DFT results

formula	symmetry	system	method	remark	isotropic hyperfine interaction with the ²⁹Si nucleus [MHz]	²⁹Si dipolar hyperfine coupling T (A∥ = a_iso + 2T) [MHz]
diamond cubic Si	Fd3̄m	Cuᵢ-Ge_Si associate, charge 0, spin 1/2, about C2v symmetry, nucleus: Si with 4 Si at 2.36 to 2.39 Å and 1 Cu at 2.71 Å, 2.71 Å from the atom with the most spin	PBEsol on HSE06 geometries	probably depends on the cell's size; the isotropic part lacks core polarization	-24.4	-0.09
4H-SiC	-	Si_C-Sc_Si associate, 4H polytype, charge 0, spin 1/2, on the quasi-cubic site of C and the quasi-cubic site of Si, about C3v symmetry, nucleus: Si with 3 Si at 2.17 to 2.18 Å and 1 Sc at 2.53 Å, part of the defect and with the most spin	PBEsol on HSE06 geometries	the isotropic part lacks core polarization	-118	-56.1